Simulation summary

We ran r2SCAN meta-GGA on an In atom (bonded to 5 O; to 6 O without the defect; 1.91 Å from the defect) at an O vacancy holding one H (charge -1; as H on metal; the missing O was bonded to 4 In; nearest metals In at 1.7 Å, In at 1.9 Å, In at 2.2 Å, In at 3.1 Å and In at 3.7 Å) in amorphous In-Ga-Zn oxide (In:Ga:Zn = 10:1:1) (remark: such values missed their lab check, which had only other elements; a learned potential made the glass; it may ionize in a larger cell; metals trap two of the electrons, and in HSE06 such forms are almost never as stable as charge +1) and found that its nuclear quadrupole interaction constant C_Q(¹¹⁵In) is -247 MHz and its quadrupolar asymmetry is 0.57.
When a free-standing (01-11) film of 6 cation layers cut from hexagonal (P-3m1) La2O3 (indexed on a 3.9 × 3.9 × 6.1 Å cell, bare) is calculated with r2SCAN+rVV10 (remark: not checked against measurements), the average bond length in cation layer 1 from the surface (averaged over both surfaces) is 2.409 angstrom, the average bond length in cation layer 2 from the surface (averaged over both surfaces) is 2.447 angstrom and the average bond length in cation layer 3 from the surface (averaged over both surfaces) is 2.446 angstrom.